We ran MS2 on vanadium(IV) selenide (P$\bar{3}$m1) (remark: doubtful: it includes the strain energy of another functional's geometry) and found that its formation energy is -0.72 eV per atom.
We ran HSE06@PBE on HTaO3 (R-3) and found that its computed direct gap E$_g$,dir is 4.720 eV.
We ran MACE-MPA-0+D3(BJ) (machine-learned potential) on B$_6$Sb$_5$N (P31m) (remark: without LO-TO splitting) and found that its top zone-centre optical mode is 643 1/cm.
We ran PBE+D3(BJ) on MoW$_3$Se$_4$Te$_4$ (Cm) (remark: doubtful) and found that its electron effective mass is 0.48 m_e.